{"formula": "amorphous Si3N4 with 4.3 NH2 and 4.3 NH per nm²", "case": "reaction N-H* + MoCl5 → N-MoCl4* + HCl at a full inhibitor layer of 2,2,6,6-tetramethyl-3,5-heptanedione (enol) (bound by Hthd + NH2* → C11H19O2* + NH3; 1.7 per nm²), less one molecule per cell,, 1.16 nm² cell, gas at 10 Pa", "xc": "transition-state theory on r2SCAN+rVV10", "remark": "not checked against measurements; its edge-sharing tetrahedra may be unusually reactive; one patch of a glass that a learned potential made; the reference layer relaxed to a lower form; the slab has a lower form; with estimated vibrations", "Arrhenius desorption energy E_des of the gaseous product, T = 400 °C [eV]": 0.92, "log10 of the frequency factor for desorption of the gaseous product in s⁻¹ at 400 °C": 16.0, "log10 of the desorption rate constant of the gaseous product in s⁻¹ at 400 °C": 9.1}